Calculated properties

Calculations on the (100) face of Pd3Sb (Pmma) with r2SCAN meta-GGA yield an adsorption energy of whole H2S in r2SCAN of -0.66 eV. With r2SCAN meta-GGA, we obtain for the (111) face of NiSnZn (F-43m) (ISPIN = 1) a surface energy of 1.1 J/m². With an estimate of Ce³⁺'s light (r2SCAN+U ΔSCF and a learned potential's force constants, scaled to measurement), we obtain for LaN4PZn2 (I-42m) an estimated energy of Ce³⁺'s 5d-4f emission of 2.72 eV. Calculations on Cd15Mg8S24Sr (P1) with r2SCANh yield a volume of 25 Å³ per atom. Calculations on TiW7 (P4/mmm) with r2SCAN meta-GGA yield a density of 17.43 g/cm³, an energy above competing phases of -1 meV/atom and a states at Fermi level of 0.35 per eV per atom. With r2SCAN meta-GGA, we obtain for Ca3N2 (Ia-3) a net magnetic moment of 0.0 μB per atom. Calculations on the (10-10) surface of YMgPd (P-62m) with r2SCAN meta-GGA yield a surface energy of 1.1 J/m². Calculations on the (10-14) face of AgAl2Zn (R-3m) with r2SCAN meta-GGA yield a surface energy of 0.6 J/m². With r2SCAN meta-GGA, we obtain for CuSc3Si2 (Pnma) a mean energy of a set of vacancies of 1.80 eV. Calculations on C3Ti2V (Pnma) with r2SCAN meta-GGA yield a net magnetic moment of 0.0 μB per atom. Calculations on MgPd2Sn2 (Pmmn) with r2SCAN meta-GGA yield a net magnetic moment of 0.0 μB per atom. With r2SCAN+rVV10, we obtain for the (010) surface of La2Ni2Ag (Cmmm) (no spin) a work function of 3.6 eV. With HSE06 hybrid DFT, we obtain for Al2GaN3 (Cm) (carriers: holes) a hole mass in HSE06, in the lightest direction of 1.40 mₑ, a hole mass in HSE06, in the heaviest direction of 2.95 mₑ, an assured density-of-states mass of the holes in HSE06 of 2.55 mₑ, a complexity factor of the holes in HSE06 of 1.7, an assured complexity factor of the holes in HSE06 of 1.7 and a least vertical distance from the holes' band to the next, near its edge, in HSE06 of 0.01 eV. With r2SCANh, we obtain for chalcopyrite CuBSe2 (I-42d) a theoretical band gap of 2.3 eV. With r2SCAN+rVV10, we obtain for chalcopyrite-type BeP2Si a net magnetic moment of 0.0 μB per atom. Calculations on MgZn2Sb2 (P-3m1) (no spin) with r2SCAN+rVV10 yield a density of 5.73 g/cm³, a cohesive energy of 2.33 eV/atom and a states at Fermi level of 0.114 per eV per atom. Calculations on Al15Mg8O32Pd (R-3m) with r2SCAN meta-GGA yield a volume of 10 Å³ per atom. With r2SCAN+rVV10, we obtain for TmNi3As2 (C2/m) a volume of 14 Å³ per atom. Calculations on CaF6LuNa (P3) with r2SCAN+U, at the ground state's structure yield an estimated depth of Ce³⁺'s 5d level below the conduction band of 1.04 eV. Calculations on As3AuGe2 (Cc) with r2SCAN+rVV10 yield a formation energy of 0.0 eV per atom. Calculations on O4VZn2 (P4_122) with r2SCAN meta-GGA yield a volume of 11 Å³ per atom. Calculations on SmMoO4Cl (C2/m) with r2SCAN+rVV10 (remark: 4f levels left out) yield a theoretical band gap of 3.1 eV. Calculations on CSiTiV (P-3m1) with r2SCAN meta-GGA yield a volume of 12 Å³ per atom. Calculations on Ga4S7Sn (Pc) with DD-r2SCANH with spin-orbit coupling yield an excess of the least direct gap over the band gap by DD-r2SCANH of 0.22 eV.